Simulation summary

compound	case	functional	remark	shortest Ti–Si bond length between adsorbate and surface [angstrom]	shortest bond between an Ti atom of the adsorbate and an Ti atom of the surface [angstrom]	shortest O–Si bond length between adsorbate and surface [angstrom]	d_max(C-C) within the adsorbate [angstrom]	maximum Ti-O bond length within the adsorbate [angstrom]	maximum C-O bond length within the adsorbate [angstrom]
Ti(CH3CH(CH3)O)4 adsorbed on Si-terminated C54-TiSi2(111) precovered with 13.2 H per nm²	1.82 nm² cell	rev-vdW-DF2	the surface itself rearranges; the layer has a lower arrangement that the search missed; the search may have missed a lower arrangement of the layer; may include a further rebuilding of the surface	2.98	2.99	1.75	1.53	2.19	1.48